DFT results

When bis(ethylcyclopentadienyl)ruthenium adsorbed on a full inhibitor layer of aniline (bound by aniline → C6H6N* + ½ H2; 4.5 per nm²) on bare (100) face of TiN (1.78 nm² supercell, gas pressure 10 Pa) is calculated with transition-state theory on rev-vdW-DF2//r²SCAN+rVV10 (remark: not checked against measurements; with estimated vibrations), the log10 of the fractional coverage of physisorbed or chemisorbed intact molecules in equilibrium with the gas at 250 °C, not counting reactions is -10.4.
We ran transition-state theory on rev-vdW-DF2//r²SCAN+rVV10 on HfCl4 adsorbed on a full inhibitor layer of acetic acid (bound by AcOH + OH* → C2H3O2* + H2O; 6.7 per nm²) on amorphous HfO2 with 6.7 OH per nm² (1.19 nm² cell, gas at 10 Pa) (remark: not checked against measurements; one patch of a glass that a learned potential made; with estimated vibrations) and found that its log10 of the fractional coverage of physisorbed or chemisorbed intact molecules in equilibrium with the gas at 250 °C, not counting reactions is -2.4.